tetragonal Zn4CuNi5 (P4/mmm) by r2SCAN -> spectral extent of optical hyperbolicity 0.00 eV, mean ε2 over 800–2500 nm (interband only, no Drude term) 33
hexagonal In3AuAgIrY3 (P-6) by r2SCAN -> spectral extent of optical hyperbolicity 0.00 eV, mean ε2 over 800–2500 nm (interband only, no Drude term) 30
tetragonal In2ZnPd3 (P4/mmm) by r2SCAN -> spectral extent of optical hyperbolicity 0.00 eV, mean ε2 over 800–2500 nm (interband only, no Drude term) 15
In2Sn5 (R-3m) by r2SCAN -> spectral extent of optical hyperbolicity 0.00 eV, mean ε2 over 800–2500 nm (interband only, no Drude term) 61
ScGeO (P4/nmm) by r2SCAN -> spectral extent of optical hyperbolicity 1.35 eV, mean ε2 over 800–2500 nm (interband only, no Drude term) 2.2
PtAgAu2 (Cmmm) by r2SCAN -> spectral extent of optical hyperbolicity 0.00 eV, mean ε2 over 800–2500 nm (interband only, no Drude term) 27
tetragonal Pt3TiCa2Ge4 (P-4m2) by r2SCAN -> spectral extent of optical hyperbolicity 0.00 eV, mean ε2 over 800–2500 nm (interband only, no Drude term) 30
tetragonal In2Ag2Ba (I4/mmm) by r2SCAN -> spectral extent of optical hyperbolicity 0.00 eV, mean ε2 over 800–2500 nm (interband only, no Drude term) 32